DFT results

Compound; Space group; Method; Result
Li2VO2N; Cmcm; HSE06; calculated bandgap 3.59 eV
CaBrCl; Pnma; r2SCAN+rVV10, at 0 K, by one route; spontaneous polarization 0.0 μC/cm2